formula & system & theory & remark & shortest Hf-F bond distance [Å] & length of the longest hafnium–fluorine bond [Å] & shortest Hf-O bond distance [Å] & length of the longest hafnium–oxygen bond [Å] \\
\hline
F-terminated m-HfO2(-111) (18.3 F nm⁻²) & surface Hf atom (bonded to 4 F and 4 O; 2.3 Å below the adsorbate-free surface's top heavy atom) beside intact adsorbed iPrOH, adsorbed at a surface density of 0.76 × 10¹⁴ per cm² & r2SCAN+rVV10 & the surface is metastable, as it has a lower form; a bond of the surface opens & 1.94 & 2.22 & 2.08 & 2.36 \\